amorphous HfO₂ with 6.7×10¹⁴ OH/cm², HfCl4 adsorbed on a full inhibitor layer of isopropanol (bound by iPrOH + OH* → C3H7O* + H2O; 5.0 per nm²), surface cell area 1.19 nm² by transition-state theory on r2SCAN+rVV10 (remark: not checked against measurements; one patch of a glass that a learned potential made; with estimated vibrations) -> log10 of the molecular desorption rate constant in s⁻¹ at 150 °C 12.4